DFT results

r2SCAN+rVV10 predicts that a surface Hf atom (bonded to 6 O, and to N of the adsorbate; 1.6 Å below the adsorbate-free surface's top heavy atom) beside intact adsorbed pyridine on hydroxylated monoclinic HfO2(-111), with 2.3 terminal OH and 2.3 bridging OH per nm² (coverage 0.76 per nm²) has a min. Hf-O bond distance of 2.05 Å, a longest Hf–O bond length of 2.23 Å and a surface–adsorbate Hf–N bond length of 2.41 Å.